regular Ga-O bond near the interface of amorphous SiO2 on β-Ga2O3(-201), 0.0 Å into the β-Ga2O3 from interface 1, total charge 0, reaction: Ga-O + H2O → Ga-OH + H-O by RPBE (remark: one path at one site in one model; the bonds that change differ from those named; not checked against measurements) -> energy of the initial state relative to the neutral site alone and H2O in the gas 0.44 eV, energy of the transition state relative to the neutral site alone and H2O in the gas 1.18 eV, energy of the final state relative to the neutral site alone and H2O in the gas 0.26 eV
oxygen vacancy near the SiO2/Ge(001) interface, 0.5 Å into the amorphous SiO2 from interface 1, total charge 0, reaction: Si-Ge + H2O → Si-OH + H-Ge by HISS (remark: one path at one site in one model; may include a change elsewhere in the stack; not checked against measurements) -> energy of the initial state relative to the neutral site alone and H2O in the gas -0.23 eV, energy of the final state relative to the neutral site alone and H2O in the gas -0.79 eV
O vacancy near the interface of HfO2/SiO2 on Si(001) (model 2), 0.5 Å into the amorphous SiO2 from interface 1, the upper (001) face of Si against SiO2, total charge 0, reaction: Si-Si + H2O → Si-OH + H-Si by r2SCAN (remark: one path at one site in one model; the bonds that change differ from those named; not checked against measurements) -> energy of the initial state relative to the neutral site alone and H2O in the gas -0.40 eV, energy of the transition state relative to the neutral site alone and H2O in the gas 2.05 eV, energy of the final state relative to the neutral site alone and H2O in the gas -0.34 eV
near-interface Hf-O bond (regular, non-defective) in the HfO2/Si(001) stack, 1.7 Å into the amorphous HfO2 from interface 1, the upper (001) face of Si against HfO2, total charge 0, reaction: among the atoms of Hf-O + H2O, a step that breaks Si-O, Hf-O and O-H and forms Si-O, Si-O and O-H by HISS (remark: one path at one site in one model; not checked against measurements) -> energy of the initial state relative to the neutral site alone and H2O in the gas 0.36 eV, energy of the final state relative to the neutral site alone and H2O in the gas 1.91 eV